First-principles data

We ran r2SCAN+rVV10 with HSE06 band edges on WSe2(0001) [P63/mmc] on an AgAlSe2(101) [I-42d] substrate and found that its valence offset (film less substrate) is 0.61 eV and its conduction offset (film less substrate) is -0.28 eV.
When ZnTe(100) [F-43m] on a RbH(100) [Fm-3m] substrate is calculated with r2SCAN+rVV10 with HSE06 band edges, the valence offset (film less substrate) is 1.60 eV and the conduction offset (film less substrate) is -0.26 eV.
When F-43m CdSe(110) on R32 Ga7Te10(01-12) is calculated with r2SCAN+rVV10 with HSE06 band edges, the valence offset (film less substrate) is -0.83 eV and the conduction offset (film less substrate) is -0.93 eV.
We ran r2SCAN+rVV10 with HSE06 band edges on HfO2(010) [Pbca] on a CaWO4(001) [I41/a] substrate and found that its valence offset (film less substrate) is 0.63 eV and its conduction offset (film less substrate) is 1.06 eV.
When Fm-3m GeTe(100) on Fd-3m C(111) is calculated with r2SCAN+rVV10 with HSE06 band edges, the valence offset (film less substrate) is 1.07 eV and the conduction offset (film less substrate) is -3.96 eV.
We ran r2SCAN+rVV10 with HSE06 band edges on Ga2O3(10-11) [R-3c] on a La2Si2O7(001) [P21/c] substrate and found that its valence offset (film less substrate) is -1.09 eV and its conduction offset (film less substrate) is -3.41 eV.
When Cu2CdSnS4(001) [I-42m] on a BaO2(001) [I4/mmm] substrate is calculated with r2SCAN+rVV10 with HSE06 band edges, the valence offset (film less substrate) is 0.57 eV and the conduction offset (film less substrate) is -2.21 eV.
When Ca2SiO4(100) [Pnma] on a CaSe(100) [Fm-3m] substrate is calculated with r2SCAN+rVV10 with HSE06 band edges, the valence offset (film less substrate) is -2.36 eV and the conduction offset (film less substrate) is 0.72 eV.
We ran r2SCAN+rVV10 with HSE06 band edges on LaCuO2(01-12) [R-3m] on an InAs(100) [F-43m] substrate and found that its valence offset (film less substrate) is -1.63 eV and its conduction offset (film less substrate) is 1.90 eV.
We ran r2SCAN+rVV10 with dielectric-dependent hybrid r2SCAN band edges on CdS(100) [F-43m] on an AlInAs2(001) [P-4m2] [zincblende (100)] substrate, lattice match 4 (remark: not checked against measurements) and found that its valence offset (film less substrate) is -1.23 eV and its conduction offset (film less substrate) is -0.22 eV.
When CaMoO4(001) [I41/a] on a C(100) [Fd-3m] substrate is calculated with r2SCAN+rVV10 with HSE06 band edges, the valence offset (film less substrate) is -3.42 eV and the conduction offset (film less substrate) is -3.91 eV.
We ran r2SCAN+rVV10 with HSE06 band edges on KErTe2(10-14) [R-3m] on a SiO2(101) [I-42d] substrate (remark: 4f levels left out) and found that its valence offset (film less substrate) is 4.18 eV and its conduction offset (film less substrate) is -2.01 eV.